Mo6RhPt (space group P4/mmm) / PET-MAD-S 1.6 (machine-learned potential) / lowest optical phonon at the zone centre (negative if imaginary): 86.34 cm⁻¹
Ga4TeSe3 (space group P-3m1), P-3m1 order with 17% unlike pairs / PET-OMAD-S+D3(BJ) (machine-learned potential) / lowest optical phonon at the zone centre (negative if imaginary): 14.60 cm⁻¹
InGaAlAs3 (space group P3m1) / SevenNet-0 (machine-learned potential) / lowest optical phonon at the zone centre (negative if imaginary): 42.58 cm⁻¹
fcc lanthanum trihydride, uniaxial [110] strain of +1% / DFT-PBE (remark: doubtful) / lowest optical phonon at the zone centre (negative if imaginary): 235.8 cm⁻¹